With r2SCAN molecular dynamics, we obtain for the recoil ejection of HfCl from the surface of originally bare monoclinic HfO2(-111) on which O has been replaced by 2 Cl at 0.8 per nm² (HfCl (bridging ligands included) kicked normal to and out of the surface, 5 Hf-O, 1 Hf-Cl and 1 Cl-Hf bonds to the surface, Hf lying 1.77 Å below the top atom, 1.31 nm² lateral cell, 0 K) (remark: not checked against measurements) a kinetic energy left in the outward centre-of-mass motion of HfCl2O once free of the surface, estimated for a recoil of 23.25 eV of 2.38 eV, a kinetic energy left in the outward centre-of-mass motion of HfCl2O once free of the surface, estimated for a recoil of 26.03 eV of 3.80 eV and a kinetic energy left in the outward centre-of-mass motion of HfCl2 once free of the surface, estimated for a recoil of 30.3 eV of 6.00 eV. With transition-state theory on RPBE with r2SCAN+rVV10's prefactor, we obtain for isolated Mn_ad on Cu(110) (biaxial tension, ε = 3%) (remark: not checked against measurements; the adatom is metastable, as it's lower once it enters or rearranges the surface; the prefactor is assumed, and may be tenfold off) a surface exchange rate per path for the adatom at 25 °C of 1.2e+09 s⁻¹, a surface exchange rate per path for the adatom at 100 °C of 5.1e+09 s⁻¹, a surface exchange rate per path for the adatom at 250 °C of 2.7e+10 s⁻¹ and a surface exchange rate per path for the adatom at 400 °C of 7e+10 s⁻¹. Calculations on an O atom (neighbours Ga at 1.95 Å (which has 4 O), Zn at 2.05 Å (4 O), Ga at 2.14 Å (3 O), Ga at 2.19 Å (5 O); 2.92 Å from the defect) at an O vacancy (charge 0; the missing O was bonded to 2 Ga and 1 Zn; nearest metals Ga at 1.5 Å, Ga at 1.8 Å, Ga at 3.2 Å, Zn at 3.3 Å and Zn at 3.4 Å) in amorphous 1:1:2 indium-gallium-zinc oxide with LAK with a full core hole on r2SCAN geometries (remark: such values missed their lab check; a learned potential made the glass; includes a lasting rearrangement of the glass) yield an O K-edge XAS onset shift vs. the same atom in the defect-free structure of -0.11 eV and a centre-of-gravity shift of the O K-edge absorption spectrum with respect to the same atom in the defect-free cell of -0.27 eV. With HSE06 at r2SCAN's lattice, we obtain for the H_{i}–P_{Te} complex in zinc telluride ZnTe (charge 0, C3v symmetry, local vibrational mode: the highest of 7 found about its light atoms, mainly a stretch of P-H) (remark: the defect has a further local mode, which wasn't calculated) a vibrational wavenumber in the harmonic approximation using a cell with 64 sites and a single k point of 2318 cm^-1. With HSE06 hybrid DFT, we obtain for Bi on Hf's site in 1T-HfS2 (space group P-3m1) (with the pure elements as reservoirs) (remark: a hybrid suits this metal reservoir poorly; not checked against measurements) a formation energy for EF in the middle of the band gap of 5.07 eV, a most stable charge state with the Fermi level at midgap of -1 e, an E_f(q = 0, EF = E_VBM) of 5.69 eV and an E_f(q = -1, EF = E_VBM) of 6.00 eV. With r2SCAN+rVV10, we obtain for the reaction O-H* + O-Al(OH)2* → (O)2Al(OH)* + H2O (condensation; following O-H* + AlMe3 → O-AlMe2* + CH4 and then O-AlMe2* + H2O → O-AlMe(OH)* + CH4 and then O-AlMe(OH)* + H2O → O-Al(OH)2* + CH4; the grafted Al is bonded to one O and one OH of the surface) on amorphous SiO2 with 4.1 OH per nm² (1.45 nm² cell) (remark: one patch of a glass that a learned potential made) a saddle-point distance R(H···O) of the bond formed in the reaction of 1.29 Å, a TS bond length of the scissile O-H bond of 1.20 Å, a TS bond length of the scissile Al-O bond of 1.80 Å and a lower limit on νi of the TS imaginary mode of 966 cm^-1. Calculations on an In atom (bonded to 6 O at 2.11 to 2.23 Å) in amorphous 2:1:1 indium-gallium-zinc oxide (pristine structure from quench run 8) with HSE06 on r2SCAN geometries (remark: such values missed their lab check, which had only other elements; a learned potential made the glass; the sign means little, as η is near 1) yield a ¹¹⁵In quadrupolar coupling constant C_Q of -156 MHz. Calculations on a surface Ti atom (bonded to 9 Ti, and to 3 C of the adsorbate; 0.2 Å above the adsorbate-free surface's top heavy atom) beside reacted acetylacetone (enol) (split into C5H7O (on Ti), O (on Ti) and H (on Ti)) on Ti(0001) (clean surface) (0.84 nm⁻² coverage) with r2SCAN ΔSCF on r2SCAN+rVV10 geometries (remark: its lab check passed, but had no case like this; other products may be lower) yield a Ti 2p3/2 core-level binding energy (CLBE, Fermi-level reference, aligned to one measured peak) of 453.71 eV, a Ti 2p3/2 binding energy shift relative to the substrate peak of -0.02 eV, a Ti 2p3/2 XPS shift due to initial-state effects, measured from the substrate's own peak of 0.02 eV and a final-state relaxation term in BE(Ti 2p3/2) − BE(substrate Ti 2p3/2) of -0.04 eV. With HSE06 hybrid DFT, we obtain for an O dangling bond (backed by one Si) with added OH near the interface of SiO2 on the polar faces of 4H-SiC (depth 3.3 Å in a-SiO2 from interface 1, on Si-face 4H-SiC (0001)) (remark: one site in one model) a spin-only total magnetic moment of the supercell, charge state 0 of 0.00 Bohr magnetons. Calculations on the gas-phase ion-pair formation e⁻ + GeMe2(OMe)2 → GeMe2(OMe)⁺ + OCH3⁻ + e⁻ with CCSD(T)//ωB97X-D3(BJ) (remark: not checked against measurements) yield a thermochemical threshold Eth(0 K) of 8.97 eV. Calculations on an O atom (bonded to 4 Zn; to 5 Zn without the defect; 3.67 Å from the defect) at interstitial H (charge +1; as a hydroxyl; nearest metals Zn at 2.5 Å, Zn at 2.5 Å, Zn at 2.5 Å, Zn at 2.8 Å and Zn at 2.8 Å) in a-Ga-Zn-O (cation ratio Ga:Zn = 1:2) with LAK on r2SCAN geometries (remark: such values missed their lab check; a learned potential made the glass) yield a nuclear quadrupole coupling constant C_Q of ¹⁷O of 2.52 MHz. With ωB97M-V//ωB97X-D3(BJ), we obtain for the gas-phase protolysis Pt(MeCp)(CH3)(OH)2 + H2O → Pt(MeCp)(OH)3 + CH4 an Eckart tunneling coefficient of the highest-lying transition state at 100 °C of 4, an Eckart tunneling coefficient of the highest-lying transition state at 200 °C of 2.2, an Eckart tunneling coefficient of the highest-lying transition state at 300 °C of 1.7 and an Eckart tunneling coefficient of the highest-lying transition state at 400 °C of 1.4.